First-principles data

Q: What does r2SCAN meta-GGA give for Ba3Ga5 in P63/mmc, No. 194?
A: The magnetic moment is 0.00 μ_B/atom.

Task: estimate the r2SCAN meta-GGA result for a dilute Zn solute in A15 Nb3Ge in Pm-3n.
Answer: enthalpy of solution of Zn -0.11 eV, dissolution energy of zinc at saturation 0.27 eV and V(cell with one Zn solute) − V(pristine cell) 0.3 Å3

Task: estimate the r2SCAN+U result for BaVSi2O7 in Cmcm.
Answer: formation energy -3.08 eV per atom

Task: estimate the r2SCAN meta-GGA result for Fe6CoAl in R-3m.
Answer: modulus of elasticity in shear 92 GPa and Young modulus 234 GPa

Task: estimate the r2SCAN meta-GGA result for SSiTe (101) in C2/m, No. 12.
Answer: E_vac − E_VBM 5.85 eV

Task: estimate the r2SCAN meta-GGA result for the (0001) surface of FeCo4Al in P3m1.
Answer: surface energy σ 2.44 J m⁻²

Task: estimate the r2SCAN+rVV10 result for orthorhombic dicalcium germanide.
Answer: crystallographic density Dx 3.09 g cm⁻³, decomposition energy (negative if stable) -75 meV per atom and cohesion energy 3.57 eV per atom

Task: estimate the r2SCAN meta-GGA result for the (310) surface of Mg4Hg in I4/m.
Answer: work function φ 3.67 eV

Q: What does HSE06 hybrid DFT give for CrLiMg6O8 in P4/mmm, No. 123?
A: The theoretical energy gap is 4.18 eV.

Q: What does an optimally tuned hybrid with spin-orbit coupling give for Nb2O15Sb4 in P21, No. 4?
A: The theoretical energy gap is 4.19 eV.

Q: What does r2SCAN meta-GGA give for NbO5V in Pnma, No. 62?
A: The modulus of elasticity in shear is 43 GPa and the Young modulus is 115 GPa.

Task: estimate the r2SCAN+U, scaled to measurement result for Cl6Mg in C2/m, No. 12.
Answer: Mn²⁺ emission energy (r2SCAN+U) 1.94 eV

Q: What does r2SCAN meta-GGA give for CuScSi in Pnma, No. 62?
A: The formation energy is -0.69 eV per atom.

Q: What does r2SCAN meta-GGA give for BSbSi2 (112) in I-42d, No. 122?
A: The surface energy σ is 1.12 J m⁻².

Task: estimate the r2SCAN meta-GGA result for Al3Cu7 in C2/m, No. 12.
Answer: formation energy -0.20 eV per atom

Task: estimate the r2SCAN meta-GGA result for the (100) surface of LaPd2Al2 in P4/nmm.
Answer: work function φ 3.88 eV

Task: estimate the r2SCAN meta-GGA result for Mn9Co8CdAl18 in C2/m.
Answer: magnetic moment 0.61 μ_B/atom

Q: What does r2SCAN meta-GGA give for LiMg6ScO8 in Fm-3m (elements: metals)?
A: The lowest antisite pair formation energy is -0.09 eV.

Q: What does HSE06+D3 give for Br48Sb15Tm in Cm, No. 8?
A: The crystallographic density Dx is 4.82 g cm⁻³ and the decomposition energy (negative if stable) is 22 meV per atom.

Q: What does r2SCAN meta-GGA give for SrCdGe in Pnma?
A: The magnetic moment is 0.00 μ_B/atom.

Task: estimate the r2SCAN meta-GGA result for ordered Ta0.5Nb0.5O2 in C2/m, No. 12.
Answer: cell volume per atom 11.6 Å³ per atom

Q: What does r2SCAN meta-GGA give for the (130) surface of Ti3RhN in Cmcm?
A: The surface energy σ is 2.11 J m⁻².

Task: estimate the r2SCAN meta-GGA result for neutral V_{O} in GaO3Sc in P63cm, No. 185.
Answer: ΔM_tot per vacancy 0.00 μB

Task: estimate the r2SCAN meta-GGA result for CoGeSm in Pnma, No. 62.
Answer: bulk modulus B 67 GPa